Calculated properties

Crystal & System & Theory & Remark & Result \\
\hline
Kr–Ir pair (neutral atoms, isolated) & zero of energy at infinitely separated atoms, lowest electronic state obtained & scalar-relativistic ωB97M-V & not checked against measurements & energy relative to the separated atoms at R = 0.8 Å 591.3 eV; energy relative to the separated atoms at R = 0.9 Å 364.9 eV; energy relative to the separated atoms at R = 1 Å 228.1 eV \\
Si–Kr pair (neutral atoms, isolated) & zero of energy at infinitely separated atoms, lowest electronic state obtained & scalar-relativistic LDA & not checked against measurements & energy relative to the separated atoms at R = 1.1 Å 71.19 eV; energy relative to the separated atoms at R = 1.2 Å 48.40 eV; energy relative to the separated atoms at R = 1.3 Å 32.57 eV; energy relative to the separated atoms at R = 1.4 Å 21.76 eV; energy relative to the separated atoms at R = 1.5 Å 14.46 eV; energy relative to the separated atoms at R = 1.6 Å 9.552 eV \\
Y–I pair (neutral atoms, isolated) & zero of energy at infinitely separated atoms, lowest electronic state obtained & scalar-relativistic Hartree-Fock & not checked against measurements & energy relative to the separated atoms at R = 0.35 Å 8179.1 eV; energy relative to the separated atoms at R = 0.4 Å 5613.9 eV; energy relative to the separated atoms at R = 0.45 Å 4015.0 eV; energy relative to the separated atoms at R = 0.5 Å 2982.1 eV; energy relative to the separated atoms at R = 0.6 Å 1740.0 eV; energy relative to the separated atoms at R = 0.7 Å 1033.9 eV \\
Ga–Ru pair (neutral atoms, isolated) & zero of energy at infinitely separated atoms, lowest electronic state obtained & scalar-relativistic PBE0 & not checked against measurements & energy relative to the separated atoms at R = 0.7 Å 611.3 eV; energy relative to the separated atoms at R = 0.8 Å 364.9 eV; energy relative to the separated atoms at R = 0.9 Å 226.8 eV; energy relative to the separated atoms at R = 1 Å 143.0 eV; energy relative to the separated atoms at R = 1.1 Å 90.63 eV; energy relative to the separated atoms at R = 1.2 Å 57.55 eV \\
He–La pair (neutral atoms, isolated) & zero of energy at infinitely separated atoms, lowest electronic state obtained & scalar-relativistic CCSD(T) & not checked against measurements & energy relative to the separated atoms at R = 0.8 Å 66.79 eV; energy relative to the separated atoms at R = 0.9 Å 44.03 eV; energy relative to the separated atoms at R = 1 Å 30.00 eV; energy relative to the separated atoms at R = 1.1 Å 20.94 eV; energy relative to the separated atoms at R = 1.2 Å 14.79 eV; energy relative to the separated atoms at R = 1.3 Å 10.47 eV \\
C–Fe pair (neutral atoms, isolated) & zero of energy at infinitely separated atoms, lowest electronic state obtained & scalar-relativistic Hartree-Fock & not checked against measurements & energy relative to the separated atoms at R = 0.8 Å 54.96 eV; energy relative to the separated atoms at R = 0.9 Å 31.21 eV; energy relative to the separated atoms at R = 1 Å 18.46 eV; energy relative to the separated atoms at R = 1.1 Å 11.45 eV; energy relative to the separated atoms at R = 1.2 Å 7.424 eV; energy relative to the separated atoms at R = 1.3 Å 4.869 eV \\
Co–Pd pair (neutral atoms, isolated) & zero of energy at infinitely separated atoms, lowest electronic state obtained & scalar-relativistic CCSD(T) & not checked against measurements & energy relative to the separated atoms at R = 1.3 Å 28.45 eV; energy relative to the separated atoms at R = 1.4 Å 17.65 eV; energy relative to the separated atoms at R = 1.8 Å 0.791 eV; energy relative to the separated atoms at R = 2 Å -1.071 eV \\
Ti–Sn pair (neutral atoms, isolated) & zero of energy at infinitely separated atoms, lowest electronic state obtained & scalar-relativistic CCSD(T) & not checked against measurements; less sure, as one determinant describes the pair poorly & energy relative to the separated atoms at R = 2.2 Å 0.099 eV \\